Computed values

At the PBEsol (partly with r2SCAN force constants) + T-matrix and Boltzmann transport level, interstitial Ni in BN [F-43m] (charge +2, 2 unpaired electrons, no free-carrier scattering) (remark: the same calculation in r2SCAN missed its lab check on dopants that give free carriers; the defect's scattering is probably a little low; leaves out scattering by the defect's spin or reorientation; rough, as a distortion around the defect is nearly unstable) shows a threshold defect concentration (lowering the lattice thermal conductivity at 300 K by 10%) of 1.7e+18 cm⁻³ and a threshold defect concentration (lowering the lattice thermal conductivity at 300 K by 50%) of 2.9e+19 cm⁻³. At the r2SCAN meta-GGA level, an ordered alloy with Pb substituting for 1 of 16 Si atoms in Si [Fd3̄m, cubic] (charge-neutral Si₁₅Pb cell with F4̄3m symmetry, sheared on the (111) plane in the [112̄] direction, remaining stresses relaxed to zero) shows a true shear stress (at 1.4% shear strain) of 0.75 GPa, a true shear stress (at 3.5% shear strain) of 1.81 GPa, a true shear stress (at 7% shear strain) of 3.37 GPa, a true shear stress (at 10.5% shear strain) of 4.63 GPa, a true shear stress (at 14% shear strain) of 5.60 GPa and a true shear stress (at 17.5% shear strain) of 6.26 GPa. At the HSE06//r2SCAN+rVV10 level, the reaction HCl(g) → HCl(surface, split or whole) on hydroxylated monoclinic HfO₂(1̄11) with 2.3 × 10¹⁴ terminal and 2.3 × 10¹⁴ bridging OH cm⁻², after adsorbing 0.8 × 10¹⁴ HCl cm⁻² (in-plane supercell area: 1.31 nm2) (remark: not checked against measurements) shows a mean reaction energy (from zero up to this coverage) of -1.68 eV. At the detailed balance with unit sticking on r2SCAN+rVV10//rev-vdW-DF2 level, C₂H₆ on Al-terminated RuAl(100) (remark: the same calculation in rev-vdW-DF2 missed its lab check on binding energies) shows a log10 of the desorption rate constant in s⁻¹ (200 °C) of 11.8, a log10 of the desorption rate constant in s⁻¹ (300 °C) of 12.0 and a log10 of the desorption rate constant in s⁻¹ (400 °C) of 12.1. At the r2SCAN+rVV10 level, a phosphorus interstitial defect (Pᵢ) in GeAsSe [Pnna, orthorhombic] (remark: the guest may have taken a host atom's site) shows a distance from the P atom to its nearest neighbour, As (charge +3) of 2.39 Å and a distance from the P atom to its nearest neighbour, As (charge +2) of 2.35 Å. According to optB88-vdW//r2SCAN+rVV10, the reaction MoF6 → MoF5* + F* at a full inhibitor layer of 3-hexyne (bound by hexyne → C6H9* + ½ H2; 3.4 per nm²) on clean W(110) (1.48 nm² periodic slab model) (remark: not checked against measurements; from a constrained structure, not a true saddle; its electronic state is in doubt; the adsorbed precursor is ionized, so this holds only at about one per cell) has an activation barrier (from the adsorbed state) of 0.63 eV. At the transition-state theory on HSE06-D3(BJ)//r2SCAN+rVV10 level, the reaction MoCl5 → MoCl4* + Cl* at a full inhibitor layer of butylphosphonic acid (bound by BuPO3H2 + OH* → PC4H10O3* + H2O; 3.4 per nm²) on amorphous TiO2 with 4.1 OH per nm² (1.46 nm² cell, gas at 10 Pa) (remark: not checked against measurements; a higher saddle may lie on the way; a product has no bond to the surface, and might desorb; a surface atom is drawn up, over an unknown barrier; an unconfirmed saddle; one patch of a glass that a learned potential made; the product can fall back, so it assumes a further step that takes 1 s; with estimated vibrations) shows a log10 of the net rate per site in s⁻¹, ignoring competing reactions (250 °C) of -7.1, a log10 of the net rate per site in s⁻¹, ignoring competing reactions (400 °C) of -6.0 and a log10 of the net rate per site in s⁻¹, ignoring competing reactions (550 °C) of -7.0. According to PBEsol on r2SCAN geometries, Ti solute in Ir [Fm3̄m, cubic] (remark: the same calculation in r2SCAN missed its lab check on differences between solutes; this route is in doubt) has an equilibrium activation energy of diffusion by vacancies, from its most stable site of 4.79 eV. At the rev-vdW-DF2 level, an adlayer of CHC on Co/Si-terminated CoSi(100) (1.17 nm² cell) shows a work function (4.3 per nm²) of 4.53 eV, a mean Bader charge per adsorbate (4.3 per nm²) of -0.96 e, a work function (5.1 per nm²) of 4.52 eV and a mean Bader charge per adsorbate (5.1 per nm²) of -0.96 e. At the r2SCAN-D4//rev-vdW-DF2 level, the solid [In(acac)3] complex (molecular solid in P21/c, primitive cell of 4 formula units, assumed to pack like the corresponding chromium compound) (remark: the same calculation in rev-vdW-DF2 missed its lab check on differences between like compounds) shows a static sublimation energy (no vibrations) of 131.6 kJ/mol, a sublimation enthalpy at 298 K of 127.3 kJ/mol and a D4 dispersion part of the static sublimation energy of 79.5 kJ/mol. At the HSE06 hybrid DFT level, LaRu₃B₂ [P6/mmm, hexagonal] (r2SCAN lattice parameters and atomic positions) shows a mean Fermi velocity of 5.16 ×10⁵ m/s. According to r2SCAN meta-GGA, the Ti_Si substitutional defect at the (113) twin boundary in C54-type TiSi₂ (substituting on the most open Si site, one antisite atom per 0.72 nm², with a the shortest axis and c the longest) (remark: not checked against measurements) has a segregation energy from a substitutional site in bulk TiSi2 (negative if bound) of -1.84 eV.